Computed values

According to r2SCAN+rVV10 shifted to the HSE06 gap, LiScBr4 [P2/m] has a principal refractive index at 589 nm (axis inclined 30° to c) of 1.96, an index of refraction for b-polarized light (589 nm) of 2.01 and a refractive index at 589 nm for light polarized at 29° to a of 2.07.
At the r2SCAN shifted to the HSE06 gap level, La6CoSn2S14 [P3] shows a RI at 589 nm (polarization ⊥ c) of 2.48 and a n (E ∥ c, λ = 589 nm) of 2.47.
According to r2SCAN shifted to the HSE06 gap, LiSr3AuO6 [R-3c] has a RI at 589 nm (polarization ⊥ c) of 2.16 and a n (E ∥ c, λ = 589 nm) of 2.20.
According to r2SCAN+rVV10 shifted to the HSE06 gap, Sr6N3HI2 [P-3m1] has a RI at 589 nm (polarization ⊥ c) of 2.34 and a n (E ∥ c, λ = 589 nm) of 2.43.